Compound, Space group, System, Functional, Result
MgLaSi, I4₁md, -, PET-OMAD-S (machine-learned potential), shear modulus (Hill average) 39.40 GPa; Young's modulus (Hill average) 97.29 GPa; elastic constant C11 126.7 GPa; elastic constant C12 18.46 GPa; elastic constant C13 31.09 GPa; elastic constant C33 137.3 GPa
LiLa2CuO2S2, P-4m2, -, DFT (PBEsol), elastic constant C13 54.90 GPa; elastic constant C33 104.1 GPa; elastic constant C44 41.73 GPa; Poisson's ratio (Hill average) 0.265; longitudinal speed of sound in a polycrystal 5.070 km/s; transverse speed of sound in a polycrystal 2.868 km/s
MoTa₄, R3̄m, +1.5% strain applied along the [112̄0] axis, DFT (r2SCAN), lowest optical phonon at the zone centre (negative if imaginary) 121.6 cm⁻¹
SrSWO₆, P3, -, rMS-RPBEl, formation energy -1.89 eV per atom